DFT results

| Crystal | Space group | System | Method | Remark | Result |
|---|---|---|---|---|---|
| Ga2AlP2As | P3m1 | - | PET-MAD-S 1.6 (machine-learned potential) | without LO-TO splitting | highest-frequency Γ mode without LO–TO splitting 432 1/cm |
| PtAg3Zn4 | P4/mmm | - | DFT-PBEsol | - | density of states N(E) averaged over approximately EF ± 0.2 eV 0.270 states/eV per atom |
| ZrPt4Sn | F-43m | - | MACE-MPA-0 (machine-learned potential) | without LO-TO splitting | highest-frequency Γ mode without LO–TO splitting 243 1/cm |
| Ga3N2As | P3m1 | biaxially strained by +1% in the (10-10) plane | PET-MAD-S 1.6 (machine-learned potential) | - | lowest zone-center optical phonon frequency (negative if imaginary) 40.81 1/cm |
| Al4SbAs3 | P21 | - | MS1 | - | ΔEf -0.3 eV atom⁻¹ |
| Nb2O2IBr3 | P1 | +3% uniaxial strain parallel to [010] | CHGNet 0.3.0+D3(BJ) (machine-learned potential) | doubtful: it relaxed to a cell whose proportions differ from the given one's by over 8% | strain energy per atom -15.47 meV atom⁻¹; applied uniaxial stress (σ > 0 for tension) 0.946 GPa |
| Ta2V2WCr | P4mm | - | PET-OMat-S (machine-learned potential) | - | lowest zone-center optical phonon frequency (negative if imaginary) 45.97 1/cm |
| La5YSnSiC2 | Immm | - | PET-MAD-S 1.6 (machine-learned potential) | - | compression modulus 70 GPa |
| CdCoSnSe4 | I-4 | - | MACE-MPA-0 (machine-learned potential) | not the ground state | volume per atom 28 Å³ per atom |
| Ag2Au | I4/mmm | - | DFT-HSE06 | without LO-TO splitting | highest-frequency Γ mode without LO–TO splitting 143 1/cm |
| CaMg3Sb2N6 | P1 | - | DFT-PBEsol | - | Debye temperature (elastic) 468.3 K |
| Ca5Te3SSe | Cm | - | DFT-PBEsol | doubtful | electron effective mass 0.36 mₑ |
| Na2SnZrSe3S | Pm | - | DFT-r2SCAN | - | max. Γ phonon freq. (computed cell) 252.6 1/cm; energy of mixing ΔE_mix (reference states: Na2SnZrSe4 and Na2SnZrS4, both in space group P2/m) 2.014 meV atom⁻¹ |
| TiNi2Si | P63/mmc | using the ScNi2Si cell parameters | DFT-r2SCAN | - | bulk resistivity at room temperature 61 μΩ cm |
| W3B2 | P4/mbm | - | HISS | without LO-TO splitting | highest-frequency Γ mode without LO–TO splitting 627 1/cm |
| LaSi2Al2 | I4/mmm | using the LaGa2Al2 cell parameters | HISS | - | density of states N(E) averaged over approximately EF ± 0.2 eV 0.453 states/eV per atom |
| KInMoWO8 | P3m1 | - | PET-OMat-S (machine-learned potential) | - | polycrystalline shear wave velocity 2.046 km/s; Debye temperature (elastic) 254.3 K |
| PtPdSe4 | C2/m | +0.75% biaxial strain in the (100) plane | rVV10 | - | lowest zone-center optical phonon frequency (negative if imaginary) 82.26 1/cm |
| GaAl3Sb3As | Pmm2 | biaxially strained by -1.5% in the (100) plane | DFT-HSE06 | - | volume per atom 27 Å³ per atom |
| Zr3NiO | Cmcm | biaxially strained by +2% in the (001) plane | DFT-HSE06 | - | lowest zone-center optical phonon frequency (negative if imaginary) 81.04 1/cm |
| RbNaTeCl6 | P312 | -2.4% uniaxial strain along [1-100] | PET-OMat-S (machine-learned potential) | - | volume per atom 35 Å³ per atom |
| Si3GeTe4I4 | P1 | - | PET-OMat-S+D3(BJ) (machine-learned potential) | - | volume per atom 35 Å³ per atom |
| RbKH2 | R3m | - | vdW-DF | - | ΔEf -0.4 eV atom⁻¹ |
| Cs2Rb2OI2 | I4/mmm | - | DFT-r2SCAN | - | static dielectric constant 7 |